Mn3PtPdNi7 in Pmmm, at 6 GPa; SOGGA; magnetic moment 1.14 μ_B/atom
MnAu2Ag6 in P-1, +2% uniaxial strain along [100], other dimensions held; WC; magnetic moment 0.47 μ_B/atom
MnGaCu$_2$Se$_4$ in I$\bar{4}$2m; AM05; magnetic moment 0.50 μ_B/atom
SnVO$_4$ in I4$_1$md, up-up-down-down magnetic structure; optPBE-vdW; magnetic moment 0.00 μ_B/atom